At the HSE06 on r²SCAN geometries level, an O atom (bonded to 1 In and 2 Ga; 3.22 Å from the defect) at an O vacancy (charge 0; the missing O was bonded to 2 In and 1 Ga; nearest metals In at 1.9 Å, In at 1.9 Å, Ga at 3.0 Å, In at 3.1 Å and Ga at 3.5 Å) in amorphous-phase InGaZnO4 (remark: such values missed their lab check; a learned potential made the glass) shows a ¹⁷O NMR quadrupolar coupling parameter C_Q of 5.91 MHz. According to RPBE on rescaled rev-vdW-DF2 geometries, Sc in place of one Mo atom 3.1 Å below the Si-terminated tetragonal MoSi2(112) surface (remark: the same calculation in rev-vdW-DF2 missed its lab check on pure metals) has a substitution energy E_sub (Sc on the Mo site, elemental solid reference states) of 0.75 eV and a segregation energy E_seg with respect to the same type of site at a depth of 5.0 Å (negative if this site is favoured) of -0.75 eV. At the DD-r²SCAN level, B on C's site next to N on C's site in 3C-SiC in F-43m (in its lowest form at each charge) (remark: not checked against measurements) shows a lowest principal value of the elastic dipole tensor for q = +1, EF = E_VBM (positive = expansive) of -3.3 eV, a middle principal elastic dipole moment at charge +1, Fermi level at VBM (sign convention: positive expands the crystal) of 5.6 eV and a largest principal value of the elastic dipole tensor in charge state +1 with the Fermi level at the VBM (positive for lattice expansion) of 6.1 eV. At the r²SCAN+rVV10//rev-vdW-DF2 level, Cu(CH3C(O)CHC(CH2)O)(acac)* → Cu(acac)* + CH3C(O)CHC(CH2)O* on the Cu(111) surface (acac: acetylacetonate) (remark: the same calculation in rev-vdW-DF2 missed its lab check) shows a transition-state energy relative to the adsorbed reactant of 0.50 eV. At the DFT-HSE06 level, a substitutional Rh dopant (RhSi) in diamond cubic silicon in Fd-3m, cubic (N↑ − N↓ equivalent to 0 μB at q = +1 and 1 μB at q = 0) shows a mass-weighted displacement ΔQ between charge states +1 and 0 of 2.41 amu^½ Å and a ΔR_max between charge states +1 and 0 of 0.15 angstrom. At the HSE06 ΔSCF on r²SCAN+rVV10 geometries level, a Cl atom (bonded to Hf; one of 3 alike) of intact adsorbed HfCl4 on pristine p(2×2)-reconstructed Ge(100) with buckled dimers (areal coverage of 0.78 per square nanometer) (remark: not checked against measurements) shows a ΔEB(Cl 2p3/2) relative to Hf-bonded Cl in HfCl4 gas of -2.86 eV. At the r²SCAN+rVV10 level, freestanding monolayer h-BN with Zn substituted at the B site (remark: the conduction band edge is a weakly bound state; such values missed their lab check) shows a (1+/0) level's depth below the conduction band minimum of 5.64 eV and a (0/1-) level's depth below the conduction band minimum of 3.64 eV. According to HSE06-D3//r²SCAN+rVV10, bis(1-dimethylamino-2-methyl-2-propoxo)germanium adsorbed on hydroxylated α-Al2O3(0001), with 15.3 bridging OH per nm² (coverage 0.73 × 10¹⁴ cm⁻², molecular state) (remark: not checked against measurements) has an energy of adsorption, negative when adsorption is favorable of -1.43 eV. According to PBEsol ΔSCF on r²SCAN+rVV10 geometries, a Cl atom (bonded to Si, and to Zr of the surface) of intact adsorbed SiMe3Cl on hydroxylated monoclinic ZrO2(-111) surface (4.5 bridging OH/nm²) (areal coverage of 0.75 per square nanometer) (remark: its lab check passed, but had no case like this; at best metastable, as a reacted form is lower) has a binding energy Eb of the chlorine 2p3/2 level with respect to the vacuum level of the surface without adsorbates (calibrated to one measured line) of 204.73 eV. According to DFT-r2SCAN, an α-In2Se3-type monolayer of In2Se3 (at +1% biaxial strain, relaxed from a polar start, fourfold metal below and sixfold above) (remark: not checked against measurements) has an in-plane lattice parameter a of 4.093 angstrom, a thickness between the outermost atomic planes of 6.69 angstrom, a height of the middle anion above the metals' mean of 0.420 Å, a 2D polarization Pz (+z upward, normal to the layers) of -11.71 pC/m, an electrostatic potential difference (top vacuum minus bottom vacuum) of -1.322 V and a mean in-plane 2D stress (positive if tensile) of 0.98 N/m. At the r²SCAN on r²SCAN+rVV10 geometries level, an O atom (bonded to C, and to Si of the surface) of intact adsorbed butanal on dried amorphous SiO2 surface with strained, exposed Si and a free OH density of 1.4 nm⁻² (areal coverage of 0.69 per square nanometer) (remark: one small patch, and a learned potential made the glass; the surface is metastable, as it has a lower form; at best metastable, as a reacted form is lower) shows an atoms-in-molecules (AIM) charge on O in the ground state of -1.26 e. At the rev-vdW-DF2//r²SCAN+rVV10 level, the reaction BCl3 → BCl2* + Cl* (dissociative adsorption) on clean ruthenium (0001) surface (1.01 nm² slab cell) (remark: r2SCAN+rVV10 missed its lab check on barriers) shows an energy barrier measured from the adsorbed state of 0.03 eV, a transition-state energy relative to the separated reactants of -1.56 eV and an activation energy of the reverse reaction of 0.90 eV. According to ωB97M-V//r²SCAN+rVV10, HCl precursor or reactant on an unpassivated monoclinic HfO2(001) surface (coverage 0.95 per nm², reacted: split into Cl (on Hf) and H (on O), 1 Cl-H bond opened) (remark: not checked against measurements; the surface is metastable, as it has a lower form) has an adsorption energy with surface reaction, referenced to the gas-phase molecule (exothermic negative) of -3.09 eV. At the RPBE level, a supported W_3 cluster on bare TiC(100) (lowest-energy structure found, unreacted with the surface) (remark: the same calculation in r2SCAN+rVV10 missed its lab check; rests on an intact structure that is metastable against reacting with the surface) shows a −E_form per atom of the adsorbed cluster, relative to isolated adatoms (positive = stable) of 0.65 eV, an adatom detachment energy (one atom, final state an isolated adatom) of 1.52 eV, an energy per atom relative to the bulk metal of 2.41 eV and an average binding energy per atom of the supported cluster, free-atom reference (positive = bound) of 5.24 eV. According to r²SCAN+rVV10, a full inhibitor layer of (dimethylamino)trimethylsilane (bound by SiMe3(NMe2) → SiC5H14N* + ½ H2) on clean (111) surface of platinum (A = 1.67 nm², θ = 1.8 molecules nm⁻²) has a widest opening diameter with the most weakly bound molecule removed of 7.9 angstrom, a van der Waals surface coverage of 0.78, a D_max of the openings in the layer of 2.3 angstrom and a mean h_top of the molecules, measured from the surface of 5.5 angstrom. According to r²SCAN+rVV10//rev-vdW-DF2, Rh(C2H4)2Cp adsorbed on Rh(211) precovered with 15.7 H per nm² (1.78 nm² cell) (remark: the same calculation in rev-vdW-DF2 missed its lab check on clean surfaces; the slab's lower magnetic state isn't used) has a formation energy (against Rh(C2H4)2Cp(g)) of -1.11 eV. At the DFT (LDA) level, wurtzite GaN containing 8.33 at.% scandium relative to total cations (biaxially strained (+1%) (0001) film, single Ga44Sc4N48 SQS, coherent polarization reversal through the layered hexagonal phase) (remark: the same calculation in r2SCAN+rVV10 missed its lab check; real films switch at far lower fields) shows an intrinsic Ec from the steepest slope of the path (forward) of 36.8 MV/cm and an intrinsic switching field from the maximum slope of the energy path, backward of 36.9 MV/cm. At the optB88-vdW//rev-vdW-DF2 level, AlH(CH3) adsorbed on Al-terminated θ-CuAl2(001) precovered with 2.2 acac per nm² (1.83 nm² cell, acac: acetylacetonate) (remark: the same calculation in rev-vdW-DF2 missed its lab check on clean surfaces; the surface itself rearranges; the layer has a lower arrangement that the search missed; the clean surface's cell may differ in width) shows an adsorption energy difference from the bare surface (positive if weaker) of -0.27 eV. According to r²SCAN ΔSCF on r²SCAN+rVV10 geometries, an N atom (in C4H14HfN3; bonded to 2 C and Hf; one of 2 alike) of the adsorbed product of the step N-Hf(NMe2)3* + NH3 → N-Hf(NH2)(NMe2)2* + HNMe2 (earlier: Hf(NMe2)4 binds at N-H and loses NMe2 as HNMe2) on β-Si3N4(0001) with 6.0 NH2 and 6.0 NH per nm² (coverage 0.67 per nm²) (remark: not checked against measurements; the product may have lower forms) has a N 1s XPS chemical shift vs. N bonded to 2 C and one Hf in gaseous tetrakis(dimethylamido)hafnium of -1.83 eV, a ΔBE_initial(N 1s) relative to N bound to 2 C and Hf in gas-phase TDMAHf of -1.04 eV and a N 1s binding-energy shift due to final-state effects, relative to nitrogen bonded to 2 C and Hf in gaseous tetrakis(dimethylamido)hafnium of -0.79 eV. According to rev-vdW-DF2, the reaction Mo(N(CH3)2)* → Mo* + N(CH3)2* on Mo(110) precovered with 10.7 O per nm² (simulation cell of 1.12 nm² in the surface plane) (remark: this method missed its lab check on clean surfaces' barriers; the layer rearranges into a higher form than its reference, and a lower one may exist; the layer has a lower arrangement that the search missed; the barrier may be too high, as the path starts above the reactants' lowest state) has a transition-state energy relative to the adsorbed reactant of 1.50 eV. At the ωB97M-V//r²SCAN+rVV10 level, the reaction Zr(PMe3)* + PMe3(g) → Zr(PMe3)2* at a top Zr atom (originally bonded to 6 F) on β-phase ZrF4(100) (lateral cell area of 1.54 nm²) (remark: not checked against measurements; a state may be metastable) shows a ligand uptake energy (negative = exothermic) of -0.47 eV. At the PBE0-D3(BJ) level, the gas-phase reaction La(OMe)3 → LaH(OMe)2 + HCHO shows a modulus of the imaginary harmonic frequency of the transition structure of 163 cm⁻¹, a dTS(C-H), breaking bond of 2.916 angstrom, a dTS(La-O), breaking bond of 2.655 angstrom and a La···H separation in the TS structure for the nascent bond of 2.215 angstrom. At the harmonic transition-state theory on r²SCAN+rVV10//rev-vdW-DF2 level, the reaction ZnF2* → ZnF* + F* on Ir(111) (remark: the same calculation in rev-vdW-DF2 missed its lab check on barriers) shows a log10 of the rate constant of the forward reaction in s⁻¹ at 200 °C of 9.9, a log10 of the rate constant of the forward reaction in s⁻¹ at 300 °C of 10.3, a log10 of the rate constant of the forward reaction in s⁻¹ at 400 °C of 10.6, a log10 of the reverse rate constant in s⁻¹ at 300 °C, per site at unit coverages of 11.1 and a log10 of the reactive sticking coefficient at 300 °C of 0.0. According to CCSD(T)//ωB97X-D3(BJ), the abstraction reaction Ga(CH3)3 + OH → Ga(CH2)(CH3)2 + H2O in the gas phase has a molar reaction enthalpy ΔrH at T = 298 K of -81.1 kJ mol⁻¹. According to B2GP-PLYP-D3(BJ)//ωB97X-D3(BJ), the gas-phase dissociation FeCp(CO) → FeCp + CO (remark: not checked against measurements; spin-contaminated; a ground state's spin is unsure) has a D_0 of 1.49 eV. At the r²SCAN molecular dynamics level, the recoil ejection of F from the surface of fluorinated MgO(111), with 13.1 bridging F per nm² (F recoil perpendicular to and away from the surface, outermost site, 3 F–Mg surface bonds, cell area 0.91 nm², 0 K) (remark: not checked against measurements; the fragment may still share charge with the slab where its flight was stopped) shows an outward kinetic energy of escaped fluorine (estimated, 9.176 eV recoil) of 0.15 eV. According to HSE06 (partly with r²SCAN force constants) + T-matrix and Boltzmann transport, interstitial Si in C in Fd-3m (neutral, 2 unpaired electrons) (remark: the same calculation in r2SCAN missed its lab check; leaves out scattering by the defect's spin or reorientation; from a small supercell, whose images affect the defect strongly) has a lattice thermal conductivity (LTC) with 1 × 10^17 defects/cm^3 at room temperature of 2590 W/mK, a κph (T = 300 K, n_def = 1 × 10¹⁸ cm⁻³) of 2380 W/mK, a lattice thermal conductivity κl (300 K, 1e19 defects/cm³) of 1540 W/mK and a kph (300 K, defect conc. 1e20 cm⁻³) of 617 W/mK. At the RPBE//r²SCAN+rVV10 level, the removal of one surface atom as In(g) on bare InP(110) following fluorine adsorption, 4.1 × 10¹⁴ cm⁻² F added (lateral cell area of 1.47 nm²) (remark: not checked against measurements; a rebuilt layer, which a real surface needn't reach; an upper bound) shows a ΔE_rem (minimum over sites found, any ligands supplied by the surface) of 4.11 eV. According to DFT-PBEsol, pseudomorphic W on a WS2 monolayer (remark: the same calculation in r2SCAN+rVV10 missed its lab check on wetting) has a ΔE per atom for adding monolayer 1 from unstrained bulk metal (< 0 for wetting) of 3.37 eV, an energy per atom to add ML 2, referenced to strain-free bulk metal of -0.17 eV, an energy per atom to add ML 3, referenced to strain-free bulk metal of 0.88 eV, a γ(1 ML/substrate) − γ(bare substrate), with μ_metal = E_bulk of 6.30 J m⁻² and a −E_ads per atom for the first monolayer, relative to free atoms (positive = bound) of 5.77 eV. According to HSE06 ΔSCF on r²SCAN geometries, a H–H defect pair (H(i)–H(i)) in hafnium orthosilicate in I41/amd, tetragonal (charge -2, atom: O with 1 Si at 1.73 Å and 2 Hf at 2.08 to 2.10 Å, 2.1 Å from the defect) (remark: such values missed their lab check) has an O 1s binding energy shift with respect to the pristine bulk of -1.72 eV. At the TASK level, an N dangling bond (backed by three Ga) near the interface of HfO2 on GaN(0001) (1.3 Å into the GaN from interface 2, the N face, (000-1), of GaN against HfO2) (remark: one site in one model; shallow levels aren't counted; the defect moves or rebonds away from this site) shows a stable defect charge at EF − EV = 0, with EV that of GaN of 1 e and a stable charge state at the CBM of GaN of -1 e. At the DFT-HSE06 level, interstitial Al in wurtzite AlN in P63mc (in its lowest form at each charge) (remark: not checked against measurements) shows an Ω_rel for q = +1 with EF at the valence-band maximum of 17.5 Å3, a relaxation volume (charge state +1, electron reservoir at the CBM) of 24.5 Å3, a dE_f/dε_∥ ((001) biaxial strain, tension positive, charge state +1, EF = E_VBM) of 5 meV/%, a dE_f/dε for uniaxial stress ∥ [100] (ε > 0 in tension, q = +1, EF = E_VBM, min. over orientations) of -53 meV/% and an upper limit over orientations of the formation energy vs. tensile strain slope, uniaxial stress along [100], charge +1, Fermi energy at the valence band edge of 29 meV/%.